We ran r2SCAN+rVV10 on delafossite AgTaN2 (space group R-3m) and found that its static dielectric constant is 96.

We ran HSE06 on LiHgB3O6 (space group P21) and found that its static dielectric constant is 5.

When ε-VO(PO4) (space group Cc) is calculated with r²SCAN, the static dielectric constant is 12.

We ran r²SCAN on NiGeS (space group R3) and found that its static dielectric constant is 35.